Simulation summary

| Compound | Symmetry | Theory | Remark | Formation energy [eV per atom] |
|---|---|---|---|---|
| Fe6Co5Pt | Pmmm | PBEsol | - | -0.02 |
| AlB3N3P | Pmm2 | PBE+D3(BJ) | - | -0.23 |
| SnSrHfTiO6 | Pmm2 | SevenNet-l3i5 (machine-learned potential) | - | -2.82 |
| MnFe2Pt4Ni5 | Pmmm | r2SCAN | doubtful: it includes the strain energy of another functional's geometry | -0.30 |
| NiAsVO5 | C2/c | PBE+U | - | -1.87 |
| Bi4PO4I | C2/m | AM05 | doubtful: it includes the strain energy of another functional's geometry | -0.82 |
| Ta2S5 | I4/mmm | PBE | - | -0.54 |
| ordered TiSe0.5Te1.5 | P-3m1 | LDA | doubtful: it includes the strain energy of another functional's geometry | -0.70 |